gaseous Ir(NCMe), name: (acetonitrile)iridium / ωB97M-V//ωB97X-D3(BJ) (remark: not checked against measurements) / electron affinity (adiabatic, anion in loosely held pieces): 0.79 eV
gas-phase dissociation HCOOMe⁻ (in loosely held pieces) → OCH3 + HCO⁻, parent molecule: methyl formate / ωB97M-V//ωB97X-D3(BJ) (remark: not checked against measurements; the ion is at best metastable) / E_diss at 0 K: 3.64 eV
the gas-phase dissociation IrCl2Br2⁺ → IrCl2Br⁺ + Br / ωB97M-V//ωB97X-D3(BJ) (remark: not checked against measurements; a ground state's spin is unsure) / E_diss at 0 K: 2.01 eV
cyclo[CH2CH2CH2CH2CHCH]* → cyclo[CH2CH2CH2CHCHCH]* + H* on Co(0001) / rev-vdW-DF2 / transition-state C–H bond length for the bond being broken: 1.48 Å / ν_imag of the transition state (magnitude, slab frozen): 854 1/cm / q_Bader(ads) at the TS: -0.38 e / ZPVE correction to the forward barrier height: -0.13 eV
gaseous RhO⁻, triplet, anion of: rhodium monoxide / B2GP-PLYP-D3(BJ)//ωB97X-D3(BJ) (remark: the singlet is spin-contaminated, so the true gap is probably about twice this) / electronic energy of the singlet state with respect to the triplet state: 0.31 eV
three-coordinate P bonded to three Si atoms in place of a dangling-bond Si near the HfO2/Si(001) boundary, 0.7 Å above the lower Si(001)/HfO2 interface, in the Si, interface 2 / HSE (remark: one site in one model; not checked against measurements) / passivation reaction energy (negative if exothermic) exchanging atoms with black P and Si (Fermi level at mid-gap of Si): -1.13 eV
diamond cubic Si (Fd-3m), Ni on Si's site, net spin 1 μB at charge +1 and 0 μB at charge 0 / HISS + one-dimensional multiphonon theory with HSE06 coupling (remark: the spin is unsure; a lower electronic state was found; the carrier changes its orbital on the way; from an extrapolated curve; near or past the s-wave limit, so it only shows fast capture; such values missed their lab check badly, and real capture can be far faster) / hole trapping cross-section at 300 K, direct multiphonon mechanism, trap charge 0 before capture: 1.8e-13 cm²
wurtzite CdSe, Ru substitutional on Cd / r²SCAN+rVV10 with HSE06 band edges / E_ZPL (electron capture, initial charge +2): 1.04 eV / structural relaxation energy after a defect of charge +2 captures an electron: 0.32 eV / mean phonon energy ħω for electron capture at q = +2: 20 meV / lower limit on the Huang–Rhys factor for electron capture by a center of charge +2: 16.2 / classical electron capture barrier for charge state +2: 0.40 eV / PL band width W(300 K) for electron capture by the +2 state: 0.31 eV